Simulation summary

ZrTiCu (space group P4/nmm), (100) surface, 4.6 Å film
functional: DFT (PBEsol)
density of states within about 0.2 eV of the Fermi level: 1.430 states/eV per atom

MoTaS2Se2 (space group P2/m, monoclinic), sheet, 1-layer
functional: DFT (r2SCAN)
density of states within about 0.2 eV of the Fermi level: 0.467 states/eV per atom

NbHf3VC5 (space group Imm2, orthorhombic), (010) surface plane, film 4.5 angstroms in thickness
functional: MGGAC
remark: doubtful
density of states within about 0.2 eV of the Fermi level: 0.404 states/eV per atom

Al4NiLa2Ge2 (space group I4/mmm, tetragonal), (100) surface plane, film 8.5 angstroms in thickness
functional: DFT (r2SCAN)
density of states within about 0.2 eV of the Fermi level: 0.457 states/eV per atom

AlFeMnMo (space group F-43m, cubic)
functional: PBEsol+SOC
density of states within about 0.2 eV of the Fermi level: 0.422 states/eV per atom

Co3Ir4Ru (space group P4/mmm, tetragonal), (110) surface plane, film 5.6 angstroms in thickness
functional: r2SCAN+rVV10
remark: doubtful
density of states within about 0.2 eV of the Fermi level: 0.993 states/eV per atom
spin polarisation near the Fermi level: -21.28 %
largest spin moment on one atom: 2.154 μB

Ta4Ga2C, (100) film, about 7 Å thick (on the ordered crystal's own axes), with Nb for the outermost Ta
functional: DFT (PBEsol)
density of states within about 0.2 eV of the Fermi level: 0.739 states/eV per atom

In4PtSc5 (space group P4/mmm, tetragonal), (110) surface plane, film 9.2 angstroms in thickness
functional: hybrid DFT (HSE06)
density of states within about 0.2 eV of the Fermi level: 0.391 states/eV per atom

Al3CuNi2Y3, (10-10) film, thickness t ≈ 12 Å (ordered-cell indices)
functional: mBEEF
density of states within about 0.2 eV of the Fermi level: 0.772 states/eV per atom

Ba3Zn4Ge2 (space group C2/m), (010) surface, 4.4 Å film
functional: DFT (r2SCAN)
density of states within about 0.2 eV of the Fermi level: 0.398 states/eV per atom

TaTi3C2N2 (space group R-3m, rhombohedral)
functional: DFT (r2SCAN)
density of states within about 0.2 eV of the Fermi level: 0.354 states/eV per atom

AlAg6 (space group I4/mmm, tetragonal), (101) surface plane, film 8.7 angstroms in thickness
functional: vdW-DF3-opt2
remark: doubtful
density of states within about 0.2 eV of the Fermi level: 0.316 states/eV per atom

InPd7 (space group I4/mmm, tetragonal)
functional: DFT (r2SCAN)
density of states within about 0.2 eV of the Fermi level: 1.171 states/eV per atom

Zn3Ti (space group P63/mmc, hexagonal), (0001) surface plane, film 8.5 angstroms in thickness
functional: DFT (PBEsol)
density of states within about 0.2 eV of the Fermi level: 0.876 states/eV per atom

LaRhGe (space group C2/m)
functional: DFT (PBEsol)
density of states within about 0.2 eV of the Fermi level: 0.459 states/eV per atom

NiZrSi2 (space group Cmcm, orthorhombic), (001) surface plane, film 9.6 angstroms in thickness
functional: HISS
density of states within about 0.2 eV of the Fermi level: 0.316 states/eV per atom